First-principles data

crystal & case & method & remark & result \\
\hline
an extra Mg atom in amorphous Al2SiO5 & charge 0, mean over cells' lowest sites & r²SCAN & a learned potential made the glass & Bader charge of Mg 1.76 e; net spin moment 0 μB \\
the aqueous equilibrium [In(C2H4NO2)(H2O)4]²⁺ ⇌ [In(C2H4NO2)(OH)(H2O)3]⁺ + H⁺ & ligand, in any protonation state: glycinate & ωB97M-V/SMD//B3LYP-D4 with 12 explicit outer waters & this method missed its lab check; the method's mean absolute error on like measurements is 1.6 log units & pKa at 25 °C 3.6; standard Gibbs energy of reaction at 25 °C 20.8 kJ/mol \\
one Pt atom on free-standing monolayer 1H-MoS2 with one S vacancy in the upper face & at the transition state for passing through & r²SCAN+rVV10 & - & deformation energy of the sheet 5.88 eV \\
H2O adsorbed on GaAs(100)-(2×2), ending in As-S pairs & coverage 0.78 per nm², intact & HSE06-D3//r²SCAN+rVV10 & not checked against measurements & adsorption energy (negative if bound) -0.42 eV \\
TiN (100), bare & reaction [C5H4N]* + Ru(EtCp)2 → EtCp* + [C5H4N]Ru(EtCp)* (Ru(EtCp)2 = bis(ethylcyclopentadienyl)ruthenium) at a full inhibitor layer of pyridine (bound by pyridine → C5H4N* + ½ H2; 4.5 per nm²), 1.78 nm² cell & optB88-vdW//r²SCAN+rVV10 & not checked against measurements; from a constrained structure, not a true saddle & transition-state energy (relative to the separated reactants) 7.61 eV; activation barrier (from the adsorbed state) 8.47 eV \\
GaN (gallium nitride) & Cu$_{\mathrm{Ga}}$ center, charge +1, spin 3/2, about C3v symmetry, nucleus: Ga with 4 N at 1.94 to 1.96 Å, 6.37 Å from the atom with the most spin, mean of 6 alike & r²SCAN on HSE06 geometries & the sign means little, as η is near 1 & quadrupole coupling eQVzz/h of ⁶⁹Ga 2.19 MHz \\
an adlayer of atomic Ru on Ru/Si-terminated CsCl-type RuSi(110) & 0.97 nm² cell & r²SCAN+rVV10//rev-vdW-DF2 & not checked against measurements; may include the slab's own magnetism; the program warned about an electronic state & mean formation energy per adsorbate (16.5 per nm², against Ru(s)) 0.72 eV \\
clean Co(0001) surface & surface Co atom (bonded to 9 Co, and to C of the adsorbate; 0.2 Å above the adsorbate-free surface's top heavy atom; one of 2 alike) beside reacted W(CO)6 (split into C5O5W (on Co) and CO (on Co)), coverage 1.19 per nm² & RPBE ΔSCF on r²SCAN+rVV10 geometries & its lab check passed, but had no case like this; its calibration, in a metal, may not carry over; other products may be lower; about the mean of a spin-split line & core-level Co 2p3/2 binding energy (from the Fermi level, calibrated to one measured line) 778.09 eV \\
AlH$_3$F(ads) + TiF$_3$(ads) → TiHF$_3$(ads) + AlH$_2$F(ads) on Al-terminated γ-TiAl(110) & - & rev-vdW-DF2 & this method puts whole depositions too far uphill; a bond is so stretched that an adsorbate may be little more than its pieces & reaction energy (each species adsorbed separately) -0.26 eV \\
ZnO (zinc oxide) & Cu$_{\mathrm{Zn}}$ center, charge +1, spin 1, about C1 symmetry, nucleus: O with 1 Cu at 1.88 Å and 3 Zn at 2.00 to 2.05 Å, 1.88 Å from the atom with the most spin & r²SCAN on HSE06 geometries & in a test radical the isotropic part was over 25% off the all-electron value & isotropic ¹⁷O hyperfine coupling a -19.3 MHz; axial ¹⁷O hyperfine coupling b (A∥ = a + 2b) -11.5 MHz \\
hydroxylated m-HfO$_2$($\bar{1}$11) with 2.3 terminal and 2.3 bridging OH groups per nm² & band of the skeletal bend at CH bonded to two C (mixed with the skeletal bend at C bonded to two C and N; the 3rd highest in wavenumber of 3 such; one mode per cell) at the reacting site after the step OH* + aniline → NHPh* + H2O, 1.3 nm² cell & PBEsol & such values missed their lab check in r2SCAN+rVV10; the product may have lower forms & harmonic wavenumber 407 cm-1 \\
Si(110), with one H on each top Si atom & etch step (*Si)(*SiH)SiF2 + HF(g) + NH3(g) → (*SiH)SiF3 + *SiH + NH3(g) (HF breaking the Si-Si back bond, with NH3 as the proton's relay; once the site has reacted with 1 HF), 1.25 nm² cell & HSE06-D3(BJ)//r²SCAN+rVV10 & its k-points omit Γ, so the gap may be too wide & calculated gap of the thin slab with its surface states (before the step) 2.49 eV; highest occupied level of the slab (before the step, relative to vacuum) -5.75 eV; lowest unoccupied level of the slab (before the step, relative to vacuum) -3.26 eV; calculated gap of the thin slab with its surface states (after the step, with any gaseous product gone) 2.55 eV; highest occupied level of the slab (after the step, with any gaseous product gone, relative to vacuum) -6.03 eV; lowest unoccupied level of the slab (after the step, with any gaseous product gone, relative to vacuum) -3.48 eV \\
gas-phase conversion of AlH(CH$_3$)$_2$ to AlH(SiCl$_3$)(CH$_3$) via silylation by Si$_2$Cl$_6$ with release of SiCl$_3$CH$_3$ & - & PBE0-D3(BJ)//ωB97X-D3(BJ) & not checked against measurements & activation enthalpy at 298 K (from separated reactants, singlet path) 76.5 kJ/mol \\
Ru(0001), with a full layer of H in fcc hollows & recoil ejection of H from the surface, kick along the outward normal to the H atom, which has 3 H-Ru bonds to the surface and is outermost, 1.01 nm² cell at 0 K & r²SCAN & this method missed its lab check on differences between elements' cohesive energies & frozen-atom removal energy (to take neutral H far away with every atom frozen) 2.90 eV \\
gaseous HfS & name: hafnium monosulfide & ωB97M-V//ωB97X-D3(BJ) & - & Hf 5d share of the extra electron's orbital in the relaxed anion 94 %; share of the extra electron's orbital in the relaxed anion that lies outside the free atoms' occupied shells 6 %; root-mean-square radius of the extra electron's orbital in the relaxed anion 1.5 Å \\
displacement of one H$_2$O from [Ni(H$_2$O)$_6$]²⁺(aq) by H$_3$SiO$_4$⁻(aq) to form [Ni(H$_3$SiO$_4$)(H$_2$O)$_5$]⁺(aq) & ligand, in any protonation state: silicate & ωB97M-V/SMD//B3LYP-D4 with 12 explicit outer waters & this method missed its lab check; the method's mean absolute error on like measurements is 1.8 log units & log10 of the binding constant at 25 °C 4.1; standard Gibbs energy of reaction at 25 °C -23.2 kJ/mol \\